Calculated properties

Dy1 Ge3 Ni1 in Cmmm, no. 65 by DFT-r2SCAN → optical reflectivity R at 450 nm 50 %, optical reflectivity R at 550 nm 54 %, optical reflectivity R at 633 nm 56 %, optical reflectivity R at 650 nm 57 %
Pb4 Th5 in P6₃/mcm, no. 193 by DFT-r2SCAN → optical reflectivity R at 450 nm 50 %, optical reflectivity R at 550 nm 56 %, optical reflectivity R at 633 nm 54 %, optical reflectivity R at 650 nm 55 %
hcp silver by DFT-r2SCAN → optical reflectivity R at 450 nm 89 %, optical reflectivity R at 550 nm 92 %, optical reflectivity R at 633 nm 93 %, optical reflectivity R at 650 nm 93 %
Cr1 I4 K2 in I4/mmm, no. 139 by r²SCAN+U+rVV10 → optical reflectivity R at 450 nm 10 %, optical reflectivity R at 550 nm 9 %, optical reflectivity R at 633 nm 8 %, optical reflectivity R at 650 nm 8 %
As3 Pd6 Y2 in P6̄2m, no. 189 by DFT-r2SCAN → optical reflectivity R at 450 nm 51 %, optical reflectivity R at 550 nm 56 %, optical reflectivity R at 633 nm 54 %, optical reflectivity R at 650 nm 54 %
In1 Ni4 Zr1 in F4̄3m, no. 216 by DFT-r2SCAN → optical reflectivity R at 450 nm 57 %, optical reflectivity R at 550 nm 54 %, optical reflectivity R at 633 nm 53 %, optical reflectivity R at 650 nm 56 %
Au4 Mg1 Sr1 Zn2 in R3̄m, no. 166 by DFT-r2SCAN → optical reflectivity R at 450 nm 59 %, optical reflectivity R at 550 nm 71 %, optical reflectivity R at 633 nm 78 %, optical reflectivity R at 650 nm 78 %
In4 Mg1 Pd2 Y1 in Amm2, no. 38 by DFT-r2SCAN → optical reflectivity R at 450 nm 57 %, optical reflectivity R at 550 nm 57 %, optical reflectivity R at 633 nm 57 %, optical reflectivity R at 650 nm 57 %
Au5 Ga3 La1 in Cmcm, no. 63 by DFT-r2SCAN → optical reflectivity R at 450 nm 55 %, optical reflectivity R at 550 nm 58 %, optical reflectivity R at 633 nm 63 %, optical reflectivity R at 650 nm 64 %
Al1 Co1 La1 in P2₁/c, no. 14 by DFT-r2SCAN → optical reflectivity R at 450 nm 48 %, optical reflectivity R at 550 nm 48 %, optical reflectivity R at 633 nm 49 %, optical reflectivity R at 650 nm 49 %
Mg3Rh2 in I4/mmm by DFT-r2SCAN → optical reflectivity R at 450 nm 51 %, optical reflectivity R at 550 nm 54 %, optical reflectivity R at 633 nm 56 %, optical reflectivity R at 650 nm 58 %
Ba3 Mg4 Pd4 in Immm, no. 71 by DFT-r2SCAN → optical reflectivity R at 450 nm 45 %, optical reflectivity R at 550 nm 52 %, optical reflectivity R at 633 nm 56 %, optical reflectivity R at 650 nm 57 %